{"compound": "Np2Ni2In (100)", "space_group": "P4/mbm", "system": "10.5 Å thick film", "method": "PBEsol", "remark": "not the ground state", "total magnetic moment per atom [μB/atom]": 1.5}